Crystal  Case  Theory  Remark  Intensity-weighted mean harmonic frequency [cm⁻¹]
silicon (100)-(2×1) surface with one NH2 group and one hydrogen atom per dimer and the groups lined up on one side of the row  band of the Mo-Cl stretch of Cl bonded to Mo (mixed with the wag of NH2 bonded to Si; 2 modes per cell) at the reacting site after the step N-H* + MoO2Cl2 → N-MoO2Cl* + HCl, 1.2 nm² supercell  rev-vdW-DF2  the product may have lower forms  406